DFT results

When the gas-phase dissociative ionization e⁻ + TaO2 → TaO⁺ + O + 2 e⁻ is calculated with CCSD(T)//ωB97X-D3(BJ) (remark: not checked against measurements), the thermochemical threshold E$_{th}$(0 K) is 14.65 eV.
When the gas-phase ion-pair formation e⁻ + nPrCOOH → CH3CH2CHC(O)OH⁺ (rearranged) + H⁻ + e⁻ (parent molecule: butyric acid) is calculated with r2SCAN-D4//ωB97X-D3(BJ) (remark: not checked against measurements), the thermochemical threshold E$_{th}$(0 K) is 9.76 eV.
When the gas-phase dissociative electron attachment e⁻ + TeEtF → TeF⁻ + C2H5 is calculated with CCSD(T)//ωB97X-D3(BJ) (remark: not checked against measurements), the thermochemical threshold E$_{th}$(0 K) is 0.11 eV.
When the gas-phase ion-pair formation e⁻ + AlH(CF3) → AlH⁺ + CF3⁻ + e⁻ is calculated with r2SCAN-D4//ωB97X-D3(BJ) (remark: not checked against measurements), the thermochemical threshold E$_{th}$(0 K) is 8.50 eV.